[DFT (LDA)] tetragonal VO in No. 139: electronic DOS in a window of about ±0.4 eV centered on the Fermi energy = 0.802 states/eV per atom, max. atomic spin moment m_s = 1.423 Bohr magnetons
[MACE-MPA-0+D3(BJ) (machine-learned potential)] orthorhombic GeHf2O6 in No. 21 (remark: without LO-TO splitting): maximum zone-center phonon frequency (no LO-TO splitting) = 904 cm-1
[WC] cubic IrSi in No. 198, on the lattice of CoSi: calculated E_g = 0.00 eV
[PBEsol0] orthorhombic BaPbO3 in No. 74, started as Imma: calculated E_g = 1.29 eV